Computed values

| compound | symmetry | system | method | volume [Å³/atom] |
|---|---|---|---|---|
| TaNb2V2 | Cm | - | HSE06 | 16.1 |
| SrNbSbO6 | Cm | - | r²SCAN | 14.8 |
| Ba2CdBiAs | Cmc21 | - | r2SCAN+SOC | 36.4 |
| AgCuSb | F-43m | - | LDA | 18.6 |
| Ag2Co5 | I4/mmm | - | MACE-MPA-0 (machine-learned potential) | 13.0 |
| In6P3AsSb2 | P3m1 | -0.5% axial strain in the [1-100] direction | SG4 | 28.6 |
| Rh4As4SeS3 | Cm | - | r²SCAN | 17.2 |
| TaVPt6 | Cmmm | - | PBEsol | 14.9 |
| La4Sc | R-3m | pressurized to 2 GPa | PET-MAD-S 1.6 (machine-learned potential) | 31.7 |
| Hg2ZnSeTe2 | Imm2 | pressurized to 6 GPa | SG4 | 27.4 |
| ScFeGa5 | P4/mmm | - | r²SCAN | 15.9 |
| YAl2CNO | R-3m | - | r²SCAN | 12.2 |